| compound | space group | case | theory | remark | result |
|---|---|---|---|---|---|
| ordered Ta0.5Nb0.5As0.5P0.5 | Imm2 | shear strain of +6.75% between the [001] and [010] directions | rev-vdW-DF2 | doubtful | density of states within about 0.2 eV of the Fermi level 0.113 states/eV per atom |
| Co3 Ni1 Si4 | R3 | under biaxial strain of -1% in the (11-20) plane | PET-OMAD-S (machine-learned potential) | - | energy relative to the unstrained cell 2.776 meV/atom; mean in-plane stress, positive in tension -4.231 GPa |
| C2Si3 | Cm | -1.2% uniaxial strain along [100] | Tersoff (force field) | - | energy relative to the unstrained cell 2.583 meV/atom; uniaxial stress, positive in tension -5.759 GPa |
| S8 Se2 Sn3 V2 | P3m1 | under biaxial strain of +1.5% in the (0001) plane | PBE+D3(BJ) | - | lattice constant a 3.611 Å; lattice constant c 27.88 Å; density 4.603 g/cm³; mean distance to the nearest neighbour 2.529 Å; shortest distance from Sn to its first shell of neighbours 2.565 Å; longest distance from Sn to its first shell of neighbours 2.670 Å |
| Nb1 W3 | P2/m | - | GGA-PBE | - | density 16.18 g/cm³; mean distance to the nearest neighbour 2.772 Å; lattice constant a 2.777 Å; lattice constant b 4.541 Å; lattice constant c 5.324 Å; β of the conventional cell 100.1 ° |
| Ge1 O4 Ti1 | F-43m | under biaxial strain of -4.5% in the (001) plane | rigid-ion Morse (force field) | - | energy relative to the unstrained cell 22.60 meV/atom; mean in-plane stress, positive in tension -3.741 GPa |
| Mn1 O1 Sr1 Te1 | Cmcm | - | GGA-PBE | - | net moment 0.93 μB per atom |
| ordered Zr0.5Ti0.5O2 | P-4m2 | at p = 3 GPa | rigid-ion Morse (force field) | - | volume 11.0 Å³ per atom |
| ordered Ba0.5Sr0.5TiO3 | R3m | under biaxial strain of -0.8% in the (0001) plane | GGA-PBE | - | volume 12.8 Å³ per atom |
| Sn6SSe2Te3 | C2/m | - | PW91 | - | calculated band gap 0.00 eV |
| GaBP2 | P3m1 | +0.8% biaxial strain in the (0001) plane | LDA | - | calculated band gap 0.33 eV |
| S2 Sn1 | - | ultrathin sheet, under an in-plane biaxial strain of +1.5% | rSCAN | - | electron affinity 5.29 eV |
| ordered PbS0.25Se0.5Te0.25 | Pm | - | SCAN | doubtful: it includes the strain energy of another functional's geometry | energy of formation -0.51 eV per atom |
| Mo1 Si4 Ti2 V1 | Pmm2 | under biaxial strain of +3% in the (010) plane | GGA-PBE | - | lattice constant a 3.026 Å; lattice constant b 7.820 Å; lattice constant c 5.073 Å; density 4.910 g/cm³; mean distance to the nearest neighbour 2.570 Å; shortest distance from Ti to its first shell of neighbours 2.644 Å |
| Hg3 S1 Te2 | P3m1 | +0.75% [0001] uniaxial strain | Stillinger-Weber (force field) | - | energy relative to the unstrained cell 0.286 meV/atom; uniaxial stress, positive in tension 0.400 GPa |
| Sn2GeC | P3m1 | - | LDA | - | density 6.324 g/cm³; mean distance to the nearest neighbour 2.299 Å; lattice constant a 3.850 Å; lattice constant c 6.589 Å; mean distance from the Sn site to its first shell of neighbours 2.274 Å |